formula, symmetry, case, method, remark, maximum zone-center phonon frequency (no LO-TO splitting) [1/cm]
Sn2PtS3Se3, P3m1, -, rVV10, without LO-TO splitting, 301
Y₂ScInN₄, "Cmmm, orthorhombic", "-3% uniaxial strain along [010], other dimensions held", SevenNet-l3i5 (machine-learned potential), without LO-TO splitting, 612